Our DFT code (PBE) run on OV (q = 0) in 3C-SiC with strain components (+0.15%, +0.15%, −2%) finished: E_ZPL = 1.315 eV, Huang–Rhys vibronic coupling parameter S = 0.961, radiative lifetime = 29.5 ns
Our DFT code (PBE) run on hexagonal boron nitride with substitutional carbon at sites B(-1,0), B(1,1), N(0,0) and N(1,0) finished: E_ZPL = 2.145 eV, Huang–Rhys vibronic coupling parameter S = 1.89, radiative lifetime = 10.2 ns, Δμ = 11.4 D, triplet energy relative to the ground state = 1.75 eV
ΔSCF r²SCAN run on neutral OV center in 3C-SiC with a back C atom under (−0.6, −1.6, −1.4)% strain finished: E_ZPL = 1.199 eV
VASP (PBE, k-mesh) run on NV⁻ center in diamond under (−0.5, −0.5, 0)% strain finished: E_ZPL = 1.775 eV, radiative lifetime = 35.9 ns, Stark difference dipole along z = 2.63 D